Computed values

crystal, symmetry, functional, orbital magnetic moment of the most magnetic atom (r2SCAN) [Bohr magnetons]
L10 CoPt, P4/mmm, r2SCAN with spin-orbit coupling in second variation, 0.101